DFT results

compound, symmetry, functional, result
Zn₂Mo₃O₈, P6₃mc, "the study of doping limits (r²SCAN, against HSE06's band edges)", p-type dopability limit above the valence band edge 0.73 eV; n-type Fermi-level pinning position below the conduction band edge -0.08 eV
Li₆Mg₆In₆Te₁₇Se, P1, "the study of doping limits (r²SCAN, against HSE06's band edges)", p-type dopability limit above the valence band edge 0.96 eV; n-type Fermi-level pinning position below the conduction band edge 0.93 eV; lesser of the p-type doping limit above EV and the n-type doping limit below EC 0.93 eV
ZnGaZrN₃, P6₃mc, "the study of doping limits (r²SCAN, against HSE06's band edges)", p-type dopability limit above the valence band edge 1.48 eV; n-type Fermi-level pinning position below the conduction band edge 0.65 eV; lesser of the p-type doping limit above EV and the n-type doping limit below EC 0.65 eV
Cd5O2(PO4)2, P21/c, "the study of doping limits (r²SCAN+rVV10, against HSE06's band edges)", p-type dopability limit above the valence band edge 1.19 eV; n-type Fermi-level pinning position below the conduction band edge -0.34 eV
Ge₂TeSe, R3m, "the study of doping limits (r²SCAN+rVV10, against HSE06's band edges)", p-type dopability limit above the valence band edge -0.95 eV; n-type Fermi-level pinning position below the conduction band edge 0.22 eV
K₂ThTi₂O₇, Cmc2₁, "the study of doping limits (r²SCAN, against HSE06's band edges)", p-type dopability limit above the valence band edge 1.63 eV
RuTeSe, P2₁3, "the study of doping limits (r²SCAN+rVV10, against HSE06's band edges)", p-type dopability limit above the valence band edge -0.27 eV; n-type Fermi-level pinning position below the conduction band edge -1.25 eV
BaSrTiO₄, P4/nmm, "the study of doping limits (r²SCAN, against HSE06's band edges)", p-type dopability limit above the valence band edge 0.98 eV; n-type Fermi-level pinning position below the conduction band edge -1.30 eV
RaLu₂Se₄, Pnma, "the study of doping limits (r²SCAN, against HSE06's band edges)", "p-type dopability limit above the valence band edge -0.54 eV; n-type Fermi-level pinning position below the conduction band edge -0.96 eV; higher of the two doping limits, each measured into the gap from its band edge -0.54 eV"
Ga3AsS3, Pmn21, "the study of doping limits (r²SCAN+rVV10, against HSE06's band edges)", p-type dopability limit above the valence band edge 1.17 eV; n-type Fermi-level pinning position below the conduction band edge 0.49 eV; lesser of the p-type doping limit above EV and the n-type doping limit below EC 0.49 eV
Li₆ZnGeSi₂Te₂Se₈, C2, "the study of doping limits (r²SCAN+rVV10, against HSE06's band edges)", p-type dopability limit above the valence band edge 0.90 eV; n-type Fermi-level pinning position below the conduction band edge 1.18 eV; lesser of the p-type doping limit above EV and the n-type doping limit below EC 0.90 eV
AlSb, F4̄3m, "the study of doping limits (r²SCAN+rVV10, against HSE06's band edges)", p-type dopability limit above the valence band edge -0.56 eV; n-type Fermi-level pinning position below the conduction band edge 0.00 eV; lesser of the p-type doping limit above EV and the n-type doping limit below EC -0.56 eV
InTe, P6₃/mmc, "the study of doping limits (r²SCAN+rVV10, against HSE06's band edges)", p-type dopability limit above the valence band edge -0.62 eV
LiMg₂GaTe₄, I4̄, "the study of doping limits (r²SCAN+rVV10, against HSE06's band edges)", p-type dopability limit above the valence band edge 0.85 eV; n-type Fermi-level pinning position below the conduction band edge 0.79 eV; lesser of the p-type doping limit above EV and the n-type doping limit below EC 0.79 eV
B₂AsP, P3m1, "the study of doping limits (r²SCAN+rVV10, against HSE06's band edges)", p-type dopability limit above the valence band edge -1.42 eV; n-type Fermi-level pinning position below the conduction band edge -0.10 eV
NdZnPO, P4/nmm, "the study of doping limits (r²SCAN, against HSE06's band edges)", p-type dopability limit above the valence band edge 0.03 eV; n-type Fermi-level pinning position below the conduction band edge 0.34 eV